Simulation summary

N on Si's site with added H near the interface of nitrided SiO2 on Si(001), 7.6 Å into the Si from interface 1 / HSE (remark: one site in one model; the passivant doesn't stay bonded at the defect; not checked against measurements) / binding energy (positive if bound) relative to interstitial H 8.6 Å into the Si (Fermi level at the VBM of Si): 1.16 eV / binding energy (positive if bound) relative to interstitial H 8.6 Å into the Si (Fermi level at mid-gap of Si): 2.11 eV / binding energy (positive if bound) relative to interstitial H 8.6 Å into the Si (Fermi level at the CBM of Si): 1.77 eV